Ag2SiS3 (#14) (+3% biaxial strain in the (001) plane) was studied in HSE06, where its theoretical Eg (direct) equals 2.717 eV.
Within rSCAN, C6H8Br2N2Ni (#13) is found to have a theoretical Eg (direct) of 1.097 eV.
Within PBEsol, InAl4P4Sb (R3m) (+2% biaxial strain in the (0001) plane) is found to have a theoretical Eg (direct) of 0.571 eV.
C18H12ClN3O3 (#2) (at 8 GPa) was studied in HSE06+D3(BJ), where its theoretical Eg (direct) equals 2.903 eV.
Within HSEsol, Ba2CaF6 (#139) is found to have a theoretical Eg (direct) of 8.191 eV.
ordered SnS1.5Se0.5 (#2) (-3.6% biaxial strain in the (001) plane) was studied in PBEsol0, where its theoretical Eg (direct) equals 1.908 eV.
Within HSE06, CsGaO2 (#227) is found to have a theoretical Eg (direct) of 4.861 eV.
Within WC, lutetium trifluoride (#221) (-1.2% uniaxial strain along [001]) is found to have a theoretical Eg (direct) of 6.628 eV.